Calculated properties

Crystal & Space group & System & Method & Theoretical lowest direct band-gap energy E_dir [eV] \\
\hline
YScO3 & Pnma & (001) surface, 5.4 Å film & DFT-HSE06 & 4.832 \\